Q: What does r²SCAN+U give for the (10-11) surface of PbNiF6 [R-3] (ending in half a plane of Ni over F)?
A: The scalar surface stress ½ Tr f (positive if tensile) is -0.2 N/m.

Task: estimate the r2SCAN result for a (001) slab of scandium monosilicide (ScSi) [Pnma, orthorhombic] (Sc termination above Si).
Answer: scalar surface stress ½ Tr f (positive if tensile) 0.6 N/m

Q: What does r2SCAN give for a (110) slab of CaSn3 [Pm-3m, cubic] (half a layer of Sn termination above CaSn)?
A: The scalar surface stress ½ Tr f (positive if tensile) is 0.4 N/m.

Q: What does r2SCAN give for a (0001) slab of tin triphosphide (SnP3) [R-3m, rhombohedral] (Sn termination above 3 P)?
A: The scalar surface stress ½ Tr f (positive if tensile) is 1.1 N/m.

Q: What does r2SCAN give for a (010) slab of Ni2SiSr [Pmmn, orthorhombic] (Ni termination above SrSi)?
A: The scalar surface stress ½ Tr f (positive if tensile) is 0.9 N/m.

Task: estimate the r2SCAN result for the (011) surface of ZrNb2C2 [Immm] (ending in Nb over C).
Answer: scalar surface stress ½ Tr f (positive if tensile) 2.3 N/m

Task: estimate the r2SCAN result for a (0001) slab of C3Hf2Nb [P-3m1, trigonal] (half a layer of Nb termination above C).
Answer: scalar surface stress ½ Tr f (positive if tensile) -2.0 N/m

Q: What does r²SCAN+rVV10 give for a (10-1) slab of C13H13AgN4O3S [P-1, triclinic] (2 H termination above C2H and C3H)?
A: The scalar surface stress ½ Tr f (positive if tensile) is 0.0 N/m.

Q: What does r2SCAN give for a (10-10) slab of RhSnY [P-62m, hexagonal] (half a layer of RhSnY termination above Sn)?
A: The scalar surface stress ½ Tr f (positive if tensile) is 1.0 N/m.

Q: What does r2SCAN give for a (112) slab of beta-strontium disilicide (Si termination above Sr)?
A: The scalar surface stress ½ Tr f (positive if tensile) is 1.1 N/m.

Q: What does r2SCAN give for a (110) slab of iridium dioxide (IrO2) [P42/mnm, tetragonal] (O termination above Ir2O2)?
A: The scalar surface stress ½ Tr f (positive if tensile) is 1.3 N/m.

Task: estimate the r²SCAN+rVV10 result for a (101) slab of tetragonal rubidium hexaiodotellurate [P4/mnc, tetragonal] (I termination above RbI).
Answer: scalar surface stress ½ Tr f (positive if tensile) 0.0 N/m

Q: What does r2SCAN give for a (100) slab of RhSb2Ti5 [I4/mcm, tetragonal] (Ti termination above Sb)?
A: The scalar surface stress ½ Tr f (positive if tensile) is 1.1 N/m.

Q: What does r2SCAN give for a (310) slab of As4Ta5 [I4/m, tetragonal] (As (out of TaAs) termination above Ta, As, Ta (out of TaAs) and Ta)?
A: The scalar surface stress ½ Tr f (positive if tensile) is -0.3 N/m.

Task: estimate the r2SCAN result for a (10-10) slab of GeLiSm [P-62m, hexagonal] (Sm termination above Ge).
Answer: scalar surface stress ½ Tr f (positive if tensile) 0.2 N/m

Q: What does r²SCAN+rVV10 give for a (010) slab of C4H12CaO10 [P-1, triclinic] (H termination above H and H)?
A: The scalar surface stress ½ Tr f (positive if tensile) is 0.2 N/m.